Simulation summary

orthorhombic SrVMnB6 (Imm2), NM calculation / DFT (r2SCAN) / bulk modulus: 210 GPa